Computed values

Crystal  Symmetry  Method  Result
tetragonal HoBi2O4Cl  P4/mmm  r2SCAN  rms displacement of Ho along c at 298 K 0.087 Å; √⟨u_⊥c²⟩ of Ho at 298 K 0.069 Å; rms displacement of Bi along c at 298 K 0.076 Å; √⟨u_⊥c²⟩ of Bi at 298 K 0.073 Å; rms displacement of O along c at 298 K 0.094 Å; √⟨u_⊥c²⟩ of O at 298 K 0.078 Å
orthorhombic LaTiTaO6  Pna2_1  r2SCAN  wavenumber of the most intense infrared band 178 cm⁻¹; IR intensity of the most intense mode 2132 km/mol; total infrared absorption intensity 15309 km/mol; highest polar longitudinal optical phonon frequency 853 cm⁻¹